{"formula": "CeAl2", "sg": "No. 227", "xc": "r²SCAN", "⟨q_Bader⟩(Ce) [e]": 1.04, "⟨q_Bader⟩(Al) [e]": -0.52}